Computed values

HSE06 gives an Al vacancy near the interface of SiO$_2$ on the polar faces of Al$_{0.25}$Ga$_{0.75}$N (depth 5.9 Å into Al$_{0.25}$Ga$_{0.75}$N from interface 1 (metal-face Al$_{0.25}$Ga$_{0.75}$N(0001)/SiO$_2$ interface), bonded to 4 N) (remark: one site in one model; a broken-symmetry spin state; this method missed its lab check; includes rebonding) a Franck–Condon (vertical) charge transition level, 0 → -1, above the Al$_{0.25}$Ga$_{0.75}$N valence band edge of 1.74 eV, a lattice relaxation energy following the vertical 0 → -1 transition of 0.65 eV, a Franck–Condon (vertical) charge transition level, -1 → 0, above the Al$_{0.25}$Ga$_{0.75}$N valence band edge of 0.42 eV, a lattice relaxation energy following the vertical -1 → 0 transition of 0.67 eV and an offset ΔQ of the potential energy minima in the configuration coordinate diagram, 0/-1 of 5.7 amu^½ Å.